Relaxed structures from a DFT study of Te on As's site next to a vacancy of Al in AlAs (F-43m)

They can include metastable forms and reference structures, such as a clean host or a free molecule. Learned potentials proposed many of the starting structures, and made any amorphous part.

A periodic cell (Al127As127Te, net moment 2 μB), relaxed in r2SCAN:
255
Lattice="-11.3575 11.3575 11.3575 11.3575 -11.3575 11.3575 11.3575 11.3575 -11.3575" pbc="T T T"
Te 12.647 9.806 -9.804
Al 8.545 11.312 -8.513
As 7.088 7.089 -7.089
As 12.719 7.099 -7.099
As 9.944 9.872 -7.107
As 7.112 12.762 -7.105
Al 11.343 5.679 -5.68
Al 17.026 5.683 -5.683
Al 8.52 8.508 -5.682
Al 14.154 8.515 -5.704
Al 11.351 11.312 -5.708
Al 5.684 11.353 -5.681
Al 8.521 14.187 -5.683
As 7.095 4.257 -4.256
As 12.772 4.256 -4.255
As 18.449 4.263 -4.263
As 4.255 7.099 -4.257
As 15.601 7.104 -4.273
As 7.094 9.933 -4.256
As 4.261 12.774 -4.262
As 9.943 12.761 -4.274
As 7.101 15.611 -4.263
As 4.26 18.452 -4.261
As 9.927 7.09 -4.248
Al 5.678 2.84 -2.84
Al 11.354 2.836 -2.836
Al 17.033 2.841 -2.842
Al 8.514 5.675 -2.833
Al 14.191 5.681 -2.845
Al 5.675 8.516 -2.836
Al 11.352 8.513 -2.843
Al 2.839 11.358 -2.84
Al 8.519 11.353 -2.846
Al 5.68 14.194 -2.841
As 7.103 1.422 -1.422
As 12.777 1.418 -1.418
As 18.453 1.421 -1.422
As 4.261 4.265 -1.422
As 9.937 4.257 -1.416
As 15.613 4.261 -1.422
As 1.417 7.1 -1.419
As 7.096 7.099 -1.416
As 12.775 7.099 -1.42
As 4.257 9.939 -1.418
As 9.937 9.937 -1.42
As 1.42 12.777 -1.42
As 7.1 12.775 -1.423
As 4.259 15.614 -1.421
Al 5.692 0.002 -0.002
Al 11.358 -0.002 0.001
Al 17.036 -0.001 0.001
Al 8.521 2.839 0.003
Al 14.196 2.84 0
Al 19.868 2.845 -0.001
Al 2.841 2.854 -0.002
Al 5.678 5.682 0.003
Al 11.358 5.679 0
Al 17.032 5.68 -0.002
Al 2.837 8.519 0.001
Al 8.518 8.52 0
Al 14.195 8.517 -0.001
Al -0.001 11.359 0.001
Al 5.679 11.358 -0.001
Al 11.356 11.356 -0.002
Al 2.837 14.197 0
Al 8.519 14.193 -0.002
Al 5.684 17.029 -0.002
Al -0.008 17.066 0.046
As 7.102 -1.42 1.42
As 12.778 -1.42 1.42
As 18.452 -1.42 1.419
As 4.28 1.442 1.406
As 9.938 1.419 1.422
As 15.616 1.419 1.418
As 21.285 1.426 1.422
As 1.419 4.264 1.419
As 7.105 4.266 1.419
As 12.777 4.258 1.42
As 4.257 7.1 1.421
As 9.939 7.101 1.419
As 1.419 9.939 1.42
As 7.097 9.938 1.42
As -1.42 12.779 1.42
As 4.258 12.777 1.418
As 1.418 15.613 1.419
As 4.266 18.447 1.421
As -1.409 18.468 1.488
Al 5.68 -2.837 2.836
Al 11.358 -2.838 2.838
Al 17.041 -2.844 2.844
Al 8.52 0.001 2.842
Al 14.198 -0.002 2.84
Al 0.001 2.842 2.836
Al 11.358 2.839 2.841
Al 17.043 2.83 2.837
Al 5.691 2.853 2.844
Al -2.84 5.678 2.839
Al 2.84 5.681 2.842
Al 8.522 5.683 2.841
Al 14.199 5.675 2.839
Al 0 8.519 2.838
Al 5.678 8.519 2.84
Al 11.358 8.519 2.839
Al -2.84 11.358 2.838
Al 2.837 11.359 2.84
Al 8.514 11.361 2.839
Al -0.005 14.201 2.844
Al 5.669 14.204 2.837
Al -2.836 17.041 2.847
Al 2.796 17.062 2.842
Al 2.904 0.066 2.88
As 7.096 -4.258 4.258
As 12.778 -4.257 4.257
As 4.266 -1.422 4.269
As 9.938 -1.419 4.261
As 15.618 -1.421 4.258
As 1.415 1.427 4.269
As 7.1 1.421 4.262
As 12.777 1.418 4.259
As -1.42 4.257 4.258
As 4.26 4.261 4.262
As 9.938 4.26 4.26
As 15.621 4.253 4.258
As -4.259 7.097 4.258
As 1.42 7.099 4.261
As 7.098 7.099 4.26
As 12.777 7.096 4.258
As -1.418 9.939 4.257
As 4.257 9.938 4.259
As 9.935 9.939 4.258
As 1.418 12.778 4.259
As 7.092 12.782 4.258
As -1.431 15.607 4.268
As 4.243 15.631 4.253
Al 11.356 -5.674 5.674
Al 17.03 -5.682 5.682
Al 8.517 -2.839 5.678
Al 14.197 -2.838 5.678
Al 5.684 0.001 5.687
Al 11.358 0.003 5.682
Al 2.839 2.845 5.686
Al 8.519 2.842 5.683
Al 14.198 2.835 5.677
Al -5.676 5.674 5.676
Al 0 5.678 5.678
Al 5.681 5.681 5.683
Al 11.357 5.679 5.68
Al -2.835 8.517 5.674
Al 2.841 8.519 5.682
Al 8.517 8.519 5.679
Al 0.001 11.358 5.679
Al 5.674 11.36 5.677
Al -2.844 14.191 5.682
Al 2.834 14.203 5.677
As 12.777 -7.091 7.091
As 9.936 -4.258 7.098
As 1.418 -1.419 7.103
As 7.101 -1.42 7.102
As 12.776 -1.419 7.099
As 4.259 1.421 7.101
As 9.938 1.425 7.105
As 1.419 4.263 7.103
As 7.101 4.263 7.104
As 12.777 4.255 7.095
As -1.42 7.098 7.098
As 4.263 7.1 7.105
As 9.937 7.099 7.1
As -4.253 9.938 7.091
As 1.419 9.938 7.099
As 7.094 9.939 7.095
As -1.42 12.774 7.1
As 4.256 12.78 7.096
Al 11.353 -8.505 8.504
Al 8.513 -5.677 8.515
Al 14.194 -5.675 8.518
Al 5.669 -2.837 8.512
Al 11.356 -2.838 8.518
Al 2.838 -0.001 8.518
Al 8.519 0.002 8.522
Al 0.001 2.83 8.511
Al 5.68 2.841 8.521
Al 11.358 2.847 8.527
Al -2.838 5.674 8.515
Al 2.841 5.68 8.522
Al 8.521 5.683 8.528
Al 14.196 5.671 8.512
Al -5.666 8.514 8.504
Al 0.001 8.517 8.518
Al 5.685 8.52 8.527
Al 11.359 8.521 8.515
Al -2.837 11.355 8.518
Al 2.839 11.358 8.517
Al 8.51 11.358 8.512
As 12.79 -9.916 9.915
As 9.934 -7.096 9.936
As 7.092 -4.258 9.933
As 4.258 -1.418 9.938
As 9.937 -1.419 9.939
As 1.42 1.419 9.938
As 7.1 1.423 9.94
As -1.419 4.253 9.932
As 4.261 4.261 9.94
As -4.258 7.095 9.936
As 1.419 7.099 9.939
As 12.772 7.089 9.93
As -1.419 9.936 9.938
As 4.259 9.939 9.938
As 9.927 9.934 9.931
As -7.077 9.951 9.915
As 9.943 4.274 9.953
As 7.112 7.105 9.953
Al 11.318 -11.294 11.293
Al -8.455 8.479 11.292
Al 11.354 -5.676 11.355
Al 8.514 -2.839 11.355
Al 5.679 0.001 11.357
Al 2.84 2.84 11.357
Al 8.519 2.846 11.362
Al 0 5.675 11.354
Al 5.685 5.681 11.362
Al -2.837 8.515 11.356
Al 2.841 8.518 11.359
Al 8.546 8.511 11.403
As 7.094 -7.096 12.777
As 4.257 -4.259 12.777
As 9.935 -4.259 12.776
As 1.419 -1.42 12.776
As 7.097 -1.42 12.777
As -1.42 1.419 12.777
As 4.257 1.418 12.776
As -4.257 4.255 12.777
As 1.419 4.259 12.777
As 7.095 4.256 12.782
As -1.42 7.096 12.776
As 4.26 7.099 12.778
Al 5.678 -2.84 14.196
Al 2.838 -0.001 14.196
Al -0.002 2.84 14.195
Al 5.676 2.837 14.199
Al -2.841 5.679 14.196
Al 2.84 5.68 14.195
As 4.258 -1.421 15.615
As 1.417 1.419 15.615
As 7.096 1.416 15.616
As -1.421 4.26 15.615
As 4.255 4.258 15.616
Al 2.84 -2.842 17.033
Al -0.004 0.002 17.033
Al 5.679 -0.002 17.032
Al -2.844 2.843 17.034
Al 2.837 2.84 17.032
As 4.261 1.422 18.45
As 1.419 -1.42 18.45
As -1.424 1.422 18.453
Al 2.841 0.002 19.86

A periodic cell (Al127As127Te), relaxed in r2SCAN:
255
Lattice="-11.3575 11.3575 11.3575 11.3575 -11.3575 11.3575 11.3575 11.3575 -11.3575" pbc="T T T"
Te 12.653 9.811 -9.757
As 9.869 9.977 -7.046
Al 8.494 8.478 -5.688
Al 8.518 14.194 -5.687
As 9.929 7.09 -4.259
As 7.093 9.934 -4.264
As 9.939 12.773 -4.269
As 7.099 15.613 -4.263
As 4.253 18.452 -4.254
Al 8.511 5.672 -2.84
Al 14.191 5.679 -2.848
Al 5.673 8.513 -2.841
Al 11.353 8.513 -2.848
Al 8.519 11.35 -2.849
Al 5.678 14.194 -2.842
As 1.427 1.428 -1.427
As 4.261 4.263 -1.424
As 9.938 4.258 -1.422
As 15.613 4.26 -1.427
As 1.419 7.099 -1.421
As 7.097 7.098 -1.422
As 12.775 7.099 -1.426
As 4.257 9.938 -1.422
As 9.938 9.935 -1.426
As 7.1 12.773 -1.427
As 4.258 15.613 -1.421
Al 2.884 19.827 -0.051
Al 5.693 0 -0.003
Al 11.358 -0.001 -0.001
Al 8.521 2.84 -0.001
Al 14.196 2.839 -0.004
Al 2.84 2.852 -0.002
Al 5.679 5.681 -0.001
Al 11.357 5.679 -0.004
Al 17.03 5.682 -0.005
Al 2.838 8.518 -0.001
Al 8.518 8.518 -0.004
Al 14.195 8.518 -0.004
Al -0.001 11.36 0.002
Al 5.679 11.356 -0.004
Al 11.358 11.355 -0.004
Al 2.83 14.199 -0.001
Al 8.522 14.189 -0.005
Al -0.077 17.102 0.088
As 7.106 -1.42 1.418
As 12.777 -1.42 1.418
As 9.94 1.421 1.419
As 15.616 1.417 1.414
As 4.292 1.451 1.405
As 1.42 4.265 1.418
As 7.11 4.27 1.416
As 12.777 4.259 1.417
As 4.26 7.1 1.419
As 9.941 7.102 1.416
As 15.613 7.099 1.417
As 1.42 9.938 1.419
As 7.099 9.937 1.417
As 12.776 9.936 1.417
As 4.257 12.776 1.414
As 9.939 12.773 1.417
As 1.401 15.616 1.404
As -1.32 18.558 1.597
Al 11.359 -2.839 2.838
Al 17.039 -2.842 2.841
Al 8.523 0.003 2.84
Al 14.196 0.001 2.838
Al 19.858 -0.012 2.81
Al 0 2.848 2.836
Al 11.358 2.842 2.84
Al 17.03 2.84 2.833
Al 5.7 2.86 2.844
Al 2.842 5.683 2.84
Al 8.526 5.686 2.841
Al 14.194 5.679 2.838
Al 0.001 8.519 2.838
Al 5.681 8.518 2.84
Al 11.358 8.519 2.839
Al 2.841 11.356 2.838
Al 8.519 11.354 2.838
Al -0.003 14.201 2.841
Al 5.681 14.189 2.833
Al 2.833 17.017 2.809
Al 2.92 0.08 2.881
As -1.447 15.609 4.242
As 4.286 -1.411 4.266
As 9.94 -1.418 4.26
As 15.613 -1.422 4.255
As 1.429 1.444 4.266
As 7.107 1.426 4.261
As 12.776 1.421 4.258
As 18.453 1.418 4.254
As -1.421 4.261 4.257
As 4.266 4.267 4.261
As 9.941 4.263 4.26
As 15.614 4.259 4.259
As 1.422 7.1 4.259
As 7.102 7.101 4.26
As 12.776 7.097 4.26
As -1.42 9.937 4.256
As 4.26 9.936 4.258
As 9.937 9.936 4.26
As 1.418 12.774 4.255
As 7.099 12.774 4.259
As 4.26 15.612 4.255
As 1.469 18.384 4.315
Al 2.839 -2.817 5.671
Al 8.521 -2.839 5.677
Al 14.195 -2.839 5.677
Al 0.022 -0.005 5.669
Al 5.698 0.009 5.69
Al 11.357 0.005 5.682
Al 17.033 -0.004 5.673
Al 8.524 2.846 5.685
Al 14.194 2.839 5.68
Al 2.848 2.857 5.69
Al 0.001 5.681 5.677
Al 5.685 5.684 5.685
Al 11.356 5.682 5.685
Al 17.033 5.678 5.68
Al -2.839 8.517 5.675
Al 2.844 8.517 5.682
Al 8.521 8.516 5.685
Al 14.196 8.515 5.679
Al 0 11.356 5.676
Al 5.679 11.354 5.679
Al 11.355 11.356 5.68
Al -2.844 14.193 5.671
Al 2.836 14.193 5.673
Al 8.518 14.192 5.68
Al -0.04 17.013 5.669
As 4.258 -4.259 7.09
As 9.939 -4.26 7.096
As 15.613 -4.262 7.094
As 1.424 -1.416 7.102
As 7.108 -1.42 7.103
As 12.776 -1.42 7.097
As 4.263 1.423 7.099
As 9.941 1.426 7.105
As 15.616 1.418 7.095
As 1.42 4.267 7.102
As 7.102 4.263 7.103
As 12.775 4.257 7.1
As -1.42 7.099 7.096
As 4.265 7.101 7.105
As 9.938 7.098 7.107
As -4.258 9.937 7.095
As 1.419 9.936 7.096
As 7.097 9.935 7.1
As 12.774 9.934 7.098
As -1.422 12.775 7.094
As 4.258 12.777 7.095
As 9.934 12.77 7.104
As -4.263 15.612 7.095
As 1.416 15.612 7.093
As 7.096 15.616 7.095
Al 8.516 -5.677 8.513
Al 14.195 -5.677 8.515
Al 5.679 -2.835 8.516
Al 11.357 -2.838 8.517
Al 2.844 0.004 8.52
Al 8.523 0.004 8.523
Al 14.194 0 8.516
Al 0.005 2.838 8.515
Al 5.682 2.843 8.521
Al 11.353 2.852 8.534
Al -2.837 5.676 8.512
Al 2.843 5.683 8.522
Al 8.518 5.679 8.536
Al 14.185 5.676 8.526
Al -5.674 8.514 8.511
Al 0.002 8.517 8.517
Al 5.691 8.513 8.533
Al 11.359 8.519 8.528
Al 8.516 11.345 8.526
Al -2.837 11.356 8.514
Al 2.839 11.355 8.516
Al -5.679 14.196 8.515
Al -0.005 14.191 8.516
Al 5.677 14.195 8.516
As 9.936 -7.096 9.935
As 7.096 -4.26 9.934
As 4.26 -1.42 9.937
As 9.94 -1.42 9.939
As 1.42 1.419 9.937
As 7.1 1.419 9.938
As 12.776 1.418 9.936
As -1.419 4.256 9.933
As 4.259 4.26 9.938
As -4.255 7.095 9.934
As 1.419 7.1 9.939
As -7.089 9.945 9.93
As -1.419 9.937 9.936
As 4.257 9.936 9.936
As -4.255 12.778 9.933
As 1.42 12.776 9.935
As 7.095 12.775 9.937
As 9.944 4.276 9.959
As 7.114 7.104 9.958
As 12.753 7.079 9.952
As 9.919 9.913 9.952
Al 11.309 11.4 11.307
Al 8.507 -8.509 11.352
Al 11.355 -5.676 11.355
Al 8.516 -2.838 11.356
Al 5.679 0.001 11.357
Al 2.841 2.839 11.357
Al 8.515 2.848 11.357
Al -5.668 5.667 11.35
Al 0.002 5.676 11.355
Al 5.687 5.675 11.357
Al 8.581 8.441 11.444
Al -2.835 8.515 11.354
Al 2.842 8.516 11.359
Al 5.68 11.348 11.357
As 9.927 -9.923 12.776
As 7.091 -7.093 12.775
As 9.936 -4.259 12.776
As 7.097 -1.421 12.776
As 4.254 1.415 12.776
As 9.936 1.422 12.775
As -4.252 4.251 12.774
As 1.419 4.257 12.776
As 7.089 4.25 12.779
As -7.081 7.087 12.775
As -1.418 7.096 12.776
As 4.261 7.096 12.775
As 7.097 9.919 12.761
Al 8.547 5.709 14.133
Al 8.514 -5.677 14.195
Al 5.677 -2.839 14.195
Al 2.837 -0.003 14.195
Al 8.518 0.002 14.193
Al 0 2.836 14.195
Al 5.675 2.836 14.193
Al -2.836 5.674 14.195
Al 2.841 5.678 14.193
Al -5.668 8.518 14.193
As 7.095 -4.26 15.617
As 4.256 -1.423 15.616
As 1.417 1.415 15.616
As 7.092 1.413 15.614
As -1.419 4.254 15.617
As 4.253 4.252 15.614
As -4.255 7.097 15.614
As 1.419 7.097 15.614
As 7.089 7.071 15.6
Al 5.676 -0.003 17.033
Al 2.836 2.836 17.033
Al -5.68 5.678 17.029
Al 0 5.678 17.033
Al 5.674 5.673 17.029
As 4.258 1.418 18.454
As 1.419 4.259 18.453
Al 2.838 -0.003 19.866
Al -0.004 2.843 19.869

A periodic cell (Al127As127Te), relaxed in HSE06:
255
Lattice="-11.3653 11.3653 11.3653 11.3653 -11.3653 11.3653 11.3653 11.3653 -11.3653" pbc="T T T"
Te 12.662 9.821 -9.762
As 9.856 10.012 -7.027
Al 8.491 8.476 -5.685
As 9.936 7.095 -4.258
As 7.097 9.941 -4.265
As 7.102 15.624 -4.264
As 4.255 18.465 -4.255
Al 8.515 5.675 -2.839
Al 14.2 5.683 -2.848
Al 5.675 8.519 -2.841
Al 11.36 8.519 -2.845
Al 8.524 11.359 -2.848
Al 5.68 14.205 -2.843
As 1.427 1.427 -1.426
As 7.107 1.422 -1.424
As 4.263 4.266 -1.424
As 9.944 4.26 -1.421
As 15.623 4.263 -1.426
As 1.42 7.104 -1.421
As 7.101 7.103 -1.421
As 12.784 7.104 -1.424
As 4.259 9.945 -1.422
As 9.945 9.943 -1.425
As 7.104 12.782 -1.426
As 4.26 15.624 -1.421
Al 5.695 0 -0.002
Al 11.366 -0.002 0.001
Al 8.526 2.841 0.001
Al 14.206 2.84 -0.002
Al 2.841 2.854 -0.002
Al 5.682 5.685 0.001
Al 11.364 5.682 -0.002
Al 17.041 5.685 -0.004
Al 2.839 8.525 0.001
Al 8.523 8.524 -0.002
Al -0.002 11.368 0.003
Al 5.681 11.365 -0.002
Al 2.83 14.209 0
Al 8.526 14.2 -0.004
Al 2.878 19.842 -0.049
Al -0.089 17.117 0.09
As 7.11 -1.42 1.42
As 12.786 -1.421 1.421
As 9.947 1.421 1.421
As 15.627 1.418 1.416
As 4.294 1.453 1.406
As 1.42 4.269 1.42
As 7.114 4.273 1.418
As 12.786 4.262 1.419
As 18.461 4.267 1.419
As -1.423 7.104 1.421
As 4.262 7.106 1.421
As 9.948 7.107 1.418
As 15.623 7.104 1.42
As 1.42 9.945 1.421
As 7.103 9.945 1.419
As 12.784 9.943 1.419
As 4.258 12.786 1.416
As 9.945 12.782 1.42
As 1.397 15.628 1.401
As 7.108 15.62 1.419
As -1.305 18.585 1.61
Al 11.366 -2.841 2.842
Al 17.051 -2.843 2.844
Al 8.528 0.003 2.844
Al 14.205 0.001 2.841
Al 19.862 -0.002 2.802
Al 11.365 2.844 2.843
Al 17.04 2.844 2.837
Al -0.001 2.852 2.838
Al 5.703 2.862 2.847
Al 2.844 5.688 2.844
Al 8.531 5.69 2.844
Al 14.203 5.684 2.841
Al 0 8.525 2.842
Al 5.685 8.524 2.843
Al 11.366 8.525 2.842
Al 2.842 11.364 2.841
Al 8.525 11.362 2.841
Al -0.002 14.21 2.844
Al 5.685 14.198 2.836
Al 2.84 17.02 2.802
Al 2.92 0.08 2.881
As -1.452 15.62 4.241
As 4.289 -1.409 4.268
As 9.946 -1.419 4.264
As 15.623 -1.423 4.259
As 1.432 1.448 4.268
As 7.112 1.428 4.264
As 12.785 1.422 4.262
As 18.464 1.421 4.258
As -1.423 4.266 4.261
As 4.269 4.271 4.264
As 9.947 4.266 4.264
As 15.623 4.263 4.263
As 1.422 7.105 4.264
As 7.107 7.106 4.264
As 12.784 7.103 4.264
As -1.422 9.944 4.261
As 4.263 9.944 4.262
As 9.944 9.943 4.264
As 1.418 12.782 4.259
As 7.104 12.782 4.263
As 4.262 15.623 4.258
As 1.491 18.378 4.342
Al 2.852 -2.811 5.686
Al 8.527 -2.841 5.682
Al 14.204 -2.841 5.682
Al 0.03 0.009 5.685
Al 5.702 0.01 5.695
Al 11.364 0.005 5.687
Al 17.043 -0.004 5.677
Al -2.843 2.84 5.676
Al 8.529 2.848 5.689
Al 14.203 2.842 5.685
Al 2.851 2.861 5.695
Al 0 5.686 5.682
Al 5.689 5.688 5.689
Al 11.363 5.686 5.69
Al 17.043 5.682 5.685
Al -2.842 8.524 5.68
Al 2.846 8.524 5.687
Al 8.527 8.522 5.69
Al 14.205 8.522 5.684
Al 0 11.364 5.681
Al 5.683 11.362 5.685
Al 11.362 11.364 5.684
Al -2.847 14.203 5.675
Al 2.837 14.202 5.677
Al 8.523 14.202 5.685
Al -0.048 17.015 5.681
As 12.784 -7.104 7.102
As 4.263 -4.262 7.1
As 9.945 -4.262 7.102
As 15.625 -4.265 7.099
As 1.425 -1.416 7.111
As 7.112 -1.42 7.109
As 12.784 -1.421 7.102
As -1.421 1.421 7.099
As 4.266 1.425 7.105
As 9.948 1.427 7.111
As 15.627 1.419 7.101
As 1.42 4.271 7.109
As 7.106 4.265 7.108
As 12.783 4.26 7.106
As -1.421 7.104 7.102
As 4.268 7.107 7.111
As 9.944 7.103 7.113
As -4.263 9.944 7.102
As 1.42 9.943 7.102
As 7.101 9.942 7.106
As 12.782 9.941 7.104
As -1.424 12.784 7.099
As 4.26 12.786 7.101
As 9.94 12.779 7.11
As -4.267 15.623 7.1
As 1.417 15.622 7.1
As 7.1 15.627 7.101
Al 11.361 -8.521 8.519
Al 8.522 -5.681 8.52
Al 14.204 -5.681 8.521
Al 5.685 -2.837 8.525
Al 11.364 -2.84 8.524
Al 2.847 0.007 8.529
Al 8.528 0.004 8.529
Al 14.204 0 8.523
Al 0.004 2.844 8.525
Al 5.686 2.845 8.528
Al 11.36 2.854 8.541
Al -2.84 5.68 8.52
Al 2.845 5.688 8.529
Al 8.522 5.682 8.542
Al 14.193 5.681 8.534
Al -5.68 8.52 8.519
Al 0.001 8.523 8.524
Al 5.695 8.519 8.54
Al 11.366 8.525 8.535
Al -2.84 11.363 8.521
Al 2.841 11.363 8.523
Al 8.522 11.352 8.534
Al -5.684 14.206 8.522
Al -0.005 14.199 8.524
Al 5.68 14.205 8.522
As 9.942 -7.101 9.942
As 7.102 -4.263 9.943
As 4.263 -1.421 9.946
As 9.946 -1.421 9.947
As 1.42 1.422 9.946
As 7.104 1.42 9.946
As 12.784 1.419 9.943
As -1.422 4.261 9.943
As 4.261 4.263 9.946
As -4.26 7.101 9.942
As 1.42 7.105 9.947
As -1.42 9.944 9.944
As 4.26 9.943 9.943
As -7.097 9.952 9.939
As 1.421 12.784 9.944
As 7.1 12.784 9.944
As 9.95 4.278 9.965
As 7.119 7.109 9.965
As 12.758 7.082 9.96
As 9.923 9.917 9.96
Al 11.317 11.403 11.316
Al 8.512 -8.514 11.359
Al 11.362 -5.679 11.363
Al 2.839 -2.841 11.363
Al 8.522 -2.839 11.365
Al 0 -0.002 11.363
Al 5.683 0.002 11.366
Al 2.843 2.842 11.366
Al 8.52 2.85 11.365
Al -5.673 5.671 11.359
Al 0.002 5.681 11.365
Al 5.691 5.679 11.364
Al -2.838 8.521 11.363
Al 2.844 8.522 11.369
Al 5.684 11.355 11.365
Al 8.592 8.435 11.455
As 9.936 -9.929 12.783
As 7.102 -1.422 12.786
As 4.257 1.417 12.786
As 9.942 1.423 12.785
As 1.419 4.261 12.786
As 7.095 4.254 12.788
As -7.088 7.095 12.783
As -1.42 7.101 12.787
As 4.264 7.101 12.785
As 7.103 9.921 12.766
Al 8.558 5.718 14.131
Al 8.519 -5.68 14.206
Al 5.68 -2.841 14.206
Al 2.839 -0.002 14.206
Al 8.524 0.002 14.204
Al 0 2.839 14.206
Al 5.68 2.839 14.204
Al -2.839 5.678 14.206
Al 2.843 5.683 14.204
Al -5.673 8.523 14.204
As 7.098 -4.262 15.629
As 4.258 -1.424 15.628
As 1.417 1.417 15.628
As 7.096 1.414 15.626
As -1.421 4.258 15.629
As 4.255 4.255 15.626
As -4.259 7.102 15.626
As 1.42 7.102 15.626
As 7.095 7.073 15.606
Al 5.679 -0.003 17.046
Al 2.838 2.839 17.046
Al -5.684 5.682 17.041
Al 0 5.682 17.046
Al 5.678 5.677 17.04
As 4.26 1.419 18.468
Al 2.838 -0.003 19.881
